Calculated properties

DFT (r2SCAN) gives Ba2Yb(BO3)2Cl [P21/m] (at 600 K) a frequency below which heat is carried in 100 nm grains (50%) of 47 cm-1 and a frequency below which heat is carried in 100 nm grains (90%) of 255 cm-1.

DFT (r2SCAN) predicts that ZnSc2S4 [No. 227] (at 300 K) has a frequency below which heat is carried in 100 nm grains (50%) of 72 cm-1 and a frequency below which heat is carried in 100 nm grains (90%) of 176 cm-1.

DFT (r2SCAN) predicts that Cu3NbSe2S2 [No. 35] (at 300 K) has a frequency below which heat is carried in 100 nm grains (50%) of 48 cm-1 and a frequency below which heat is carried in 100 nm grains (90%) of 71 cm-1.

DFT (r2SCAN) gives HfFeRuSn [F-43m] (at 300 K) a frequency below which heat is carried in 100 nm grains (50%) of 106 cm-1 and a frequency below which heat is carried in 100 nm grains (90%) of 175 cm-1.

r2SCAN+rVV10 predicts that La2Cl5 [No. 11] (at 300 K) has a frequency below which heat is carried in 100 nm grains (50%) of 51 cm-1 and a frequency below which heat is carried in 100 nm grains (90%) of 104 cm-1.

DFT (r2SCAN) predicts that Zn2Al2S5 [No. 4] (at 300 K) has a frequency below which heat is carried in 100 nm grains (50%) of 57 cm-1 and a frequency below which heat is carried in 100 nm grains (90%) of 116 cm-1.

r2SCAN+U predicts that Ba4Co6F19 [No. 5] (at 300 K) has a frequency below which heat is carried in 100 nm grains (50%) of 47 cm-1 and a frequency below which heat is carried in 100 nm grains (90%) of 102 cm-1.

DFT (r2SCAN) predicts that SrScIrO6 [No. 149] (at 600 K) has a frequency below which heat is carried in 100 nm grains (50%) of 58 cm-1 and a frequency below which heat is carried in 100 nm grains (90%) of 272 cm-1.

r2SCAN+rVV10 predicts that KAlBr4 [No. 52] (at 300 K) has a frequency below which heat is carried in 100 nm grains (50%) of 24 cm-1 and a frequency below which heat is carried in 100 nm grains (90%) of 377 cm-1.

DFT (r2SCAN) gives DyZnPO [No. 166] (at 600 K) a frequency below which heat is carried in 100 nm grains (50%) of 72 cm-1 and a frequency below which heat is carried in 100 nm grains (90%) of 140 cm-1.

DFT (r2SCAN) predicts that Pr3Sb5O12 [No. 217] (at 300 K) has a frequency below which heat is carried in 100 nm grains (50%) of 36 cm-1 and a frequency below which heat is carried in 100 nm grains (90%) of 200 cm-1.

DFT (r2SCAN) gives SrMn2AsP [No. 107] (at 300 K) a frequency below which heat is carried in 100 nm grains (50%) of 70 cm-1 and a frequency below which heat is carried in 100 nm grains (90%) of 178 cm-1.